At the r²SCAN level, a (010) slab of triclinic V2Ca2O7 (space group P-1) shows a surface energy of 0.4 J/m2.
At the r²SCAN level, a (010) slab of orthorhombic CoMn2Ge (space group Imm2) shows a surface energy of 1.5 J/m2.
At the r²SCAN+rVV10 level, a (21-30) slab of hexagonal Na3Y3B4O12 (space group P6_3mc) (remark: perhaps lowered by a distortion) shows a surface energy of 1.1 J/m2.
According to r²SCAN, the (10-10) surface of Hf3Zr (space group P63/mmc) has a surface energy of 2.0 J/m2.
At the r²SCAN level, a (011) slab of orthorhombic ZnHf3N (space group Cmcm) shows a surface energy of 2.1 J/m2.
At the r²SCAN level, a (011) slab of orthorhombic AlYC (space group Cmcm) shows a surface energy of 1.4 J/m2.
According to r²SCAN, the (106) surface of Cu6ZnFe2Sn3S12 (space group I-4) (remark: may be polar) has a surface energy of 0.5 J/m2.
At the r²SCAN level, a (21-1) slab of monoclinic Hf4ON (space group P2_1/c) shows a surface energy of 2.2 J/m2.
At the r²SCAN level, a (130) slab of orthorhombic CuTi3O (space group Cmcm) shows a surface energy of 1.9 J/m2.
According to r²SCAN+rVV10, the (110) surface of InBi2Te (space group P4/mmm) has a surface energy of 0.4 J/m2.
At the r²SCAN level, a (111) slab of cubic HoB6 (space group Pm-3m) shows a surface energy of 1.4 J/m2.
According to r²SCAN+rVV10, a (211) slab of tetragonal ZnBa2N2 (space group I4/mmm) has a surface energy of 0.6 J/m2.
According to r²SCAN, the (102) surface of AgCd2AlTe4 (space group I-4) has a surface energy of 0.3 J/m2.
According to r²SCAN+rVV10, the (20-1) surface of Ba3Zn2Sb4 (space group C2/m) has a surface energy of 0.5 J/m2.
According to r²SCAN, a (11-20) slab of rhombohedral ordered Mg0.8Hg0.2Se (space group R3m) has a surface energy of 0.5 J/m2.
At the r²SCAN+rVV10 level, a (001) slab of tetragonal Cd3CaSe4 (space group I-42m) shows a surface energy of 0.6 J/m2.